| formula | space group | case | theory | remark | result |
|---|---|---|---|---|---|
| MnLaSiN | P4/nmm, tetragonal | uniaxial strain ∥ [001]: -2.4% | r2SCAN | doubtful | orbital magnetic moment μ$_L$ of the most magnetic species 0.015 μ_B; energy relative to the unstrained structure 6.044 meV atom⁻¹; applied uniaxial stress (σ > 0 for tension) -5.016 GPa |
| Ti$_2$PSn | P6$_3$/mmc, hexagonal | - | LDA | - | volume per atom 17.0 Å³/atom |
| Ge$_7$S$_2$SeTe$_4$ | R3m, rhombohedral | - | PBEsol | - | calculated direct band gap 0.388 eV |
| CuBiO$_2$ | R$\bar{3}$m, rhombohedral | - | HSE06 | - | elastic modulus C$_{13}$ 92.14 GPa; elastic modulus C$_{33}$ 209.8 GPa; elastic modulus C$_{44}$ 11.55 GPa; isotropic Poisson ratio (VRH) 0.396; v$_L$ (polycrystal) 4.395 km/s; speed of sound (shear waves, polycrystal) 1.824 km/s |